Calculated properties

At the PBEsol on HSE06 geometries level, a N–H defect pair (N_O–Hᵢ) in rutile stannic oxide in P4₂/mnm, #136 (q = +1, S = 1/2, approximate Cs symmetry) (remark: a lower, rearranged state exists) shows an integrated spin density summed over all H sites of 0.00 electrons, an integrated spin density summed over all N sites of 0.85 electrons, an integrated spin density summed over all O sites of 0.17 electrons and an integrated spin density summed over all Sn sites of -0.02 electrons.

According to PBEsol on HSE06 geometries, a vacancy–H defect pair (V_Si–Hᵢ) in Si₂N₂O (disilicon dinitride oxide) in Cmc2₁, #36 (spin-1/2 center with charge -2 and roughly C1 symmetry) has an integrated spin density summed over all H sites of 0.00 electrons, an integrated spin density summed over all N sites of 0.93 electrons, an integrated spin density summed over all O sites of 0.03 electrons and an integrated spin density summed over all Si sites of 0.04 electrons.

At the r2SCAN on HSE06 geometries level, a H–H defect pair (Hᵢ–Hᵢ) in HfO₂ (hafnium dioxide) in Pca2₁, #29 (spin-1/2 center with charge +1 and roughly C1 symmetry) (remark: this charge is never the stable one; the electron may be partly the host's own) shows an integrated spin density summed over all H sites of 0.27 electrons, an integrated spin density summed over all Hf sites of 0.40 electrons and an integrated spin density summed over all O sites of 0.33 electrons.

According to hybrid DFT (HSE06), a vacancy–H defect pair (V_Si–Hᵢ) in quartz (silicon dioxide) in P3₂21, #154 (spin-1/2 center with charge 0 and roughly C1 symmetry) has an integrated spin density summed over all H sites of 0.00 electrons, an integrated spin density summed over all O sites of 1.00 electrons and an integrated spin density summed over all Si sites of 0.01 electrons.